crystal & space group & system & functional & result \\
\hline
zinc-blende SiGe & F-43m, cubic & H interstitial defect next to a Si vacancy defect, ordered alloy phase, defect charge -1, spin quantum number 1, local symmetry close to C_3v & DD-PBE0 on HSE06 geometries & net spin on all the Ge atoms 1.22 electrons; net spin on all the H atoms 0.06 electrons; net spin on all the Si atoms 0.71 electrons \\
α-quartz GeO2 & P3121 & vacancy of O next to a vacancy of O, charge -1, spin 1/2, about C2 symmetry & PBEsol on HSE06 geometries & net spin on all the Ge atoms 0.60 electrons; net spin on all the O atoms 0.40 electrons \\